Q: What does r²SCAN+rVV10 give for CsRb2H3 [P-3m1]?
A: The effective mass of electrons is 0.52 mₑ.

Task: estimate the r²SCAN+rVV10 result for C13H16N4PtS4 [P-1].
Answer: distance to the convex hull 233 meV/atom, cohesive energy of the solid 4.63 eV/atom, crystallographic density Dx 2.19 g/cm3 and formation energy with SOC -0.018 eV/atom

Q: What does r²SCAN give for Hf2Pd2GaBi [I-42d]?
A: The effective mass of electrons is 0.55 mₑ.

Q: What does r²SCAN give for Ti3Ge [I4/mmm]?
A: The cell volume per atom is 16.2 A^3/atom.

Q: What does r²SCAN give for La2Ni2Pd [P4/mbm]?
A: The perceptual lightness L* is 80, the redness (a*) is -1, the color parameter b* is 2 and the metric chroma C*ab is 2.

Task: estimate the r²SCAN result for Sc2Rh5ZnGe2 [P4/mbm].
Answer: bare Drude plasma energy 2.80 eV, minimum principal-axis bare plasma energy ħω_p,min 1.76 eV, lowest-energy plasmon 13.15 eV, −Re(ε)/Im(ε) at a wavelength of 633 nm 0.07, solar absorptance of an opaque sample 42 % and visible light transmittance of a 10 nm film 25 %

Q: What does GW (G0W0@r²SCAN) give for 1T-PtS2?
A: The calculated E_gap is 1.18 eV.
Experimentally, it has a band gap of 0.95 eV (layer-type structure).

Task: estimate the r²SCAN result for HfCoSn [F-43m].
Answer: ΔEf -0.35 eV/atom

Task: estimate the r²SCAN result for Hf3TiSb2As2 [P3m1].
Answer: bare Drude plasma energy 2.33 eV, minimum principal-axis bare plasma energy ħω_p,min 1.88 eV, lowest-energy plasmon 18.64 eV, solar absorptance of an opaque sample 48 %, visible light transmittance of a 10 nm film 26 % and width of the photon-energy range with hyperbolic dispersion 0.00 eV

Task: estimate the r²SCAN+rVV10 result for KLiSnSe2 [C2/m].
Answer: Vzz(K) -2.24 ×10²¹ V/m², asymmetry parameter of the electric field gradient at K 0.29, absolute value of eQV_zz/h at the potassium nucleus 3.26 MHz, maximum potassium nuclear quadrupole resonance (NQR) frequency 1.65 MHz, Vzz(Li) 0.048 ×10²¹ V/m² and asymmetry parameter of the electric field gradient at Li 0.61

Task: estimate the r²SCAN result for α-Rb2Al2O(BO3)2.
Answer: band gap pressure coefficient 163 meV/GPa, calculated volume deformation potential of the band gap aV -5.94 eV, calculated derivative of the smallest direct gap with respect to ln V -6.03 eV and incompressibility K 36.5 GPa

Q: What does r²SCAN give for niningerite (MgS)?
A: The G-modulus is 57.5 GPa, the elastic modulus is 139 GPa, the Poisson ratio (ν) is 0.21, the crystallographic density Dx is 2.66 g/cm3, the incompressibility K is 79.7 GPa and the universal anisotropy is 0.01.
In the lab, it shows a density of 2.68 g/cm³ (cubic, theoretical density) and a bulk modulus of 78.9 GPa.

Task: estimate the r²SCAN result for Ba2In7Ga [P-4m2].
Answer: plasma energy ħω_p 3.76 eV, √⟨v_F²⟩ 7.50 ×10⁵ m/s, λ × ρ0 28.5 ×10⁻¹⁶ Ω m², lowest free-carrier plasma energy 2.67 eV, maximum plasma energy ħω_p 4.20 eV and resistivity–mean free path product along the best axis 23.5 ×10⁻¹⁶ Ω m²

Task: estimate the r²SCAN+U result for Mn(SO4)Cl [C2/c].
Answer: mh* at 11° from [101] 3.3 mₑ, b-axis hole mass mh,b 7.2 mₑ and mh* at 10° from [10−1] 7.4 mₑ

Q: What does r²SCAN give for Co2Pd3Pt [C2/m]?
A: The Co-site μ_spin magnitude (incl. SOC) is 2.24 Bohr magnetons, the Pt-site μ_spin magnitude (incl. SOC) is 0.41 Bohr magnetons and the net spin moment μS from a spin-orbit calculation is 5.46 μB per formula unit.

Task: estimate the r²SCAN+rVV10 shifted to the HSE06 gap result for Tm2GeAt2 [P-3m1] (remark: 4f levels left out).
Answer: calculated optical absorption onset relative to Eg 0.60 eV, direct absorption edge (α = 10 μm⁻¹) 1.14 eV, absorption coefficient at 589 nm from direct transitions 25 per μm and photovoltaic efficiency limit of a 0.5 μm film from direct optical transitions 9.3 %

Task: estimate the r²SCAN result for Li4DyY3S8 [R-3m].
Answer: average Li Bader charge 0.91 e, average Dy Bader charge 1.95 e, average Y Bader charge 2.02 e and average S Bader charge -1.46 e

Q: What does r²SCAN give for Ba4TiRu3O12 [R-3m]?
A: The m* of holes parallel to the (001) plane is 4.8 mₑ and the effective mass of holes in the c direction is 3.1 mₑ.

Task: estimate the r²SCAN+rVV10 shifted to the HSE06 gap result for Ca4SbBr5 [C2/m].
Answer: index of refraction at 49° to the a-axis for a wavelength of 589 nm 2.12, index of refraction at 589 nm for light polarized 33° from the c-axis 2.14 and refractive index along the b axis at 589 nm 2.53

Task: estimate the r²SCAN result for Ru5AlSi4 [P4/mmm].
Answer: perceptual lightness L* 67, redness (a*) -1, color parameter b* -4 and metric chroma C*ab 4

Q: What does r²SCAN give for Y4Au5In [P4/mmm]?
A: The density of states at the Fermi level is 0.55 per eV per atom.

Q: What does r²SCAN give for Sr5In2Ge [I4/mcm] (remark: elastically unstable)?
A: The crystallographic density Dx is 4.14 g/cm3.

Task: estimate the r²SCAN result for NiRhAs [Pnma].
Answer: average QTAIM atomic volume of Ni 10.4 Å^3, average QTAIM atomic volume of Rh 15.1 Å^3 and average QTAIM atomic volume of As 13.7 Å^3

Q: What does r²SCAN+U give for Na10Mn2O9 [P-1]?
A: The distance to the convex hull is 76 meV/atom and the crystallographic density Dx is 2.69 g/cm3.